DFT results

The reaction N-[C2H6ClSi]* + MoO2Cl2 → N-MoOCl2(O[C2H6ClSi])* at a full inhibitor layer of dichlorodimethylsilane (bound by SiMe2Cl2 + H* → SiC2H6Cl* + HCl; 2.6 per nm²), less one molecule per cell, on amorphous Si3N4 with 4.3×10¹⁴ cm⁻² NH2 and 4.3×10¹⁴ cm⁻² NH (1.16 nm² slab cell, gas phase at 10 Pa) was studied in transition-state theory on optB88-vdW//r2SCAN+rVV10 (remark: not checked against measurements; its edge-sharing tetrahedra may be unusually reactive; one patch of a glass that a learned potential made; the slab has a lower form; with estimated vibrations), where its log10 of the rate constant of the reaction from the adsorbed state in s⁻¹ (400 °C) equals -6.3.

The reaction O-H* + Si3H8 → O-SiH2(SiH3)* + SiH4 on model SiOCH: methylated a-SiO2, 2.8 Si-CH3 nm⁻², 1.4 OH nm⁻² (1.45 nm² slab cell, gas phase at 10 Pa) was studied in transition-state theory on ωB97M-V//r2SCAN+rVV10 (remark: r2SCAN+rVV10 missed its lab check on sticking probabilities; one patch of a glass that a learned potential made; the slab may have a lower form; with estimated vibrations), where its log10 of the rate constant of the reaction from the adsorbed state in s⁻¹ (250 °C) equals -5.3.

Within transition-state theory on HSE06-D3(BJ)//r2SCAN+rVV10, the reaction pyrrole → NC4H4* + H* (by N-H scission) on a-Al2O3 with a surface OH coverage of 7.2 per nm² (1.11 nm² slab cell, gas phase at 10 Pa) (remark: r2SCAN+rVV10 missed its lab check on sticking probabilities; includes a surface proton's move; one patch of a glass that a learned potential made; the slab has a lower form; with estimated vibrations) is found to have a log10 of the rate constant of the reaction from the adsorbed state in s⁻¹ (250 °C) of -1.5.

Within transition-state theory on optB88-vdW//r2SCAN+rVV10, the reaction RuO3(OH)* + H2 → RuHO2(OH)2* on amorphous HfO2 with 6.7 OH per nm², carrying the product of O-H* + RuO4 → O-RuO3(OH)* (1.19 nm² slab cell, gas phase at 10 Pa) (remark: not checked against measurements; its electronic state is in doubt; one patch of a glass that a learned potential made; other bonds change too; with estimated vibrations) is found to have a log10 of the rate constant of the reaction from the adsorbed state in s⁻¹ (250 °C) of -7.9.